Simulation summary

With RPBE//rev-vdW-DF2, we obtain for adsorbed Al(C2H5)Cl on Al/Ir-terminated IrAl(110) (remark: the same calculation in rev-vdW-DF2 missed its lab check) a formation energy (reference phases: Al(s), CH4(g), HCl(g), H2(g)) of -0.75 eV.
With RPBE//rev-vdW-DF2, we obtain for CHC(CF3)O adsorbed on Cu(111) (remark: the same calculation in rev-vdW-DF2 missed its lab check) a ΔE_form (ref. CH4(g), H2O(g), HF(g), H2(g)) of 7.17 eV.
With rev-vdW-DF2, we obtain for CH3CHCHCH2 adsorbed on Rh(111) (remark: this method missed its lab check) a formation energy w.r.t. CH4(g) + H2(g) of 2.14 eV.
With DD-PBE0, we obtain for one N atom replacing one O atom in a-Ga2O3 (site: O, original coordination: 3 Ga (1.82, 1.91, 1.95 Å), Fermi level: CBM, reference states: ½N2 and ½O2) (remark: a learned potential made the glass; not checked against measurements, and a related check on crystals missed; one site in one model) a charged-state formation energy (q = +1) of 7.16 eV and a charged-state formation energy (q = -1) of 3.20 eV.
With RPBE//rev-vdW-DF2, we obtain for SiI2CH3 adsorbed on Si-terminated TaSi2(10-12) (remark: the same calculation in rev-vdW-DF2 missed its lab check) a ΔE_form (ref. CH4(g), SiH4(g), HI(g), H2(g)) of -1.10 eV.
Calculations on CHCHCC on the (321) surface of molybdenum with r²SCAN+rVV10//rev-vdW-DF2 (remark: the same calculation in rev-vdW-DF2 missed its lab check) yield a formation energy w.r.t. CH4(g) + H2(g) of 3.30 eV.
Calculations on adsorbed CH3C(CH)OH on Co/Si-terminated CoSi2(110) with r²SCAN+rVV10//rev-vdW-DF2 (remark: the same calculation in rev-vdW-DF2 missed its lab check) yield a ΔE_f (vs. CH4(g), H2O(g), H2(g)) of 2.68 eV.
With r2SCAN, we obtain for N occupying the oxygen site in underdense a-InGaZnO4 (ρ = 4.75 g cm⁻³) (O position with an original first shell of Ga at 1.83 Å, Zn at 2.00 Å and In at 2.06 Å, E_C − E_F = 0, w.r.t. ½N2 and ½O2) (remark: a learned potential made the glass; not checked against measurements, and a related check on crystals missed; a single hole may be bound too weakly; one site in one model) a charged-state formation energy (q = 0) of 4.32 eV.
Calculations on CH3CH(CH3)NCHCO on the (111) surface of nickel with r²SCAN+rVV10//rev-vdW-DF2 (remark: the same calculation in rev-vdW-DF2 missed its lab check) yield a ΔE_form (ref. CH4(g), NH3(g), H2O(g), H2(g)) of 5.03 eV.
Calculations on adsorbed TiI on N/Ti-terminated TiN(100) with optB88-vdW//rev-vdW-DF2 (remark: the same calculation in rev-vdW-DF2 missed its lab check) yield a ΔE_f (vs. Ti(s), HI(g), H2(g)) of -0.81 eV.
Calculations on F_i in a-In-Ga-Zn-O (In:Ga:Zn = 1:4:1) (site of a threefold-coordinated fluoride anion at charge -1, F bound to Ga at 1.95 Å and In at 2.33 and 2.38 Å, E_F at the bottom of the conduction band, with respect to ½F2) with HISS (remark: a learned potential made the glass; not checked against measurements; one site in one model) yield a charged-state formation energy (q = -1) of -4.34 eV.
Calculations on Cl_i in a-In-Ga-Zn-O (In:Ga:Zn = 1:2:1) (site with chloride when q = -1, Cl–Zn and Cl–Ga bond lengths 2.41 and 2.43 Å respectively, n-type limit with E_F at the CBM, vs. 1/2 Cl2) with r2SCAN (remark: a learned potential made the glass; not checked against measurements; one site in one model; includes a lasting rearrangement of the glass) yield a charged-state formation energy (q = -1) of -0.68 eV.
With optB88-vdW//rev-vdW-DF2, we obtain for SiI2CH3 adsorbed on the (110) facet of Mo3Si with Si as the terminating layer (remark: the same calculation in rev-vdW-DF2 missed its lab check) a ΔE_form (ref. CH4(g), SiH4(g), HI(g), H2(g)) of -3.26 eV.
With DD-PBE0, we obtain for fluorine substituting for oxygen in amorphous indium gallium oxide with In:Ga = 2:1 (O site with Ga–O = 1.85 Å and In–O = 2.07, 2.11 Å before defect formation, E_F = E_CBM, chemical potentials from ½F2 and ½O2) (remark: a learned potential made the glass; not checked against measurements; one site in one model; may include the glass's own relaxation) a charged-state formation energy (q = +1) of -0.52 eV and a charged-state formation energy (q = -1) of 1.15 eV.
With HSE06, we obtain for near-interface oxygen vacancy in a-ZrO2/a-Al2O3 (depth 5.4 Å from interface 1 into amorphous ZrO2, site bonded to 3 Zr, E_F at VBM(a-ZrO2), relative to gas-phase O2 molecules) (remark: one site in one model; a lower structure may be missing; not checked against measurements) a ΔH_f (q = +2) of -2.45 eV.
Calculations on the N_O defect in a-In-Ga-Zn-O with a cation ratio of In:Ga:Zn = 3:2:1 (relative to half a molecule each of N2 and O2, electron chemical potential at the CBM, O site with original nearest neighbours Ga at 1.85, 1.97 Å and In at 2.25, 2.63 Å) with HSE06 (remark: a learned potential made the glass; not checked against measurements, and a related check on crystals missed; a single hole may be bound too weakly; one site in one model) yield a charged-state formation energy (q = 0) of 4.58 eV.
With RPBE//rev-vdW-DF2, we obtain for Pt(MeCp) adsorbed on Pt(111) (remark: the same calculation in rev-vdW-DF2 missed its lab check) a ΔE_f (vs. Pt(s), CH4(g), H2(g)) of 6.78 eV.
With RPBE//rev-vdW-DF2, we obtain for CCHCHCHCO on the (0001) surface of cobalt (remark: the same calculation in rev-vdW-DF2 missed its lab check) a ΔE_f (vs. CH4(g), H2O(g), H2(g)) of 7.92 eV.
Calculations on SiHI2 adsorbed on Si-terminated MnP-type RhSi(011) (axes b < a < c) with rev-vdW-DF2 (remark: this method missed its lab check; some starts fell apart, so it may be short-lived) yield a ΔE_f (vs. HI(g), SiH4(g), H2(g)) of -3.23 eV.
With r2SCAN, we obtain for the N2 interstitial in amorphous Ga-Zn oxide with a cation ratio of Ga:Zn = 1:5 (at a site next to a void, relaxing in charge state 0 to molecular N2 with one N not bonded to any metal and the other bonded to Zn at 2.37 Å, Fermi level at the CBM, relative to N2 gas) (remark: a learned potential made the glass; not checked against measurements; without dispersion; one site in one model) a charged-state formation energy (q = 0) of 1.27 eV.
Calculations on CH3CH(CH3)NCHCH adsorbed on the (111) facet of NiSi2 with Si as the terminating layer with rev-vdW-DF2 (remark: this method missed its lab check) yield a ΔE_f (vs. CH4(g), NH3(g), H2(g)) of 3.77 eV.
With HSE06, we obtain for interstitial O in amorphous In-Ga-Zn oxide (In:Ga:Zn = 5:1:6) (at a site where it rests at charge 0 as a peroxide ion, with O bonded to Zn at 2.05 Å, Zn at 2.16 Å, In at 2.22 Å, and O bonded to Zn at 1.94 Å, Zn at 2.24 Å, In at 2.32 Å, Zn at 2.46 Å, Fermi level at the conduction band minimum, against ½O2) (remark: a learned potential made the glass; not checked against measurements, and a related check on crystals missed; a single hole may be bound too weakly; one site in one model) a charged-state formation energy (q = -1) of 0.79 eV.
Calculations on interstitial Cl in amorphous In-Ga-Zn oxide (In:Ga:Zn = 3:1:1) (at a site where it rests at charge -1 as a chloride ion, with Cl bonded to In at 2.66 Å, In at 2.77 Å, Fermi level at the conduction band minimum, against ½Cl2) with r2SCAN (remark: a learned potential made the glass; not checked against measurements; one site in one model; includes a lasting rearrangement of the glass) yield a charged-state formation energy (q = -1) of -1.08 eV.
Calculations on one added water molecule (whole or as two hydroxyls) in amorphous In-Zn oxide (In:Zn = 1:1) (at a site beside a void where it rests at charge 0 as two hydroxyls, with O bonded to Zn at 1.96 Å, In at 2.11 Å, and O bonded to In at 2.22 Å, In at 2.23 Å, In at 2.55 Å, Fermi level at the conduction band minimum, against water vapour) with HSE06 (remark: a learned potential made the glass; not checked against measurements, and a related check on crystals missed; without dispersion; one site in one model) yield a charged-state formation energy (q = 0) of -0.96 eV.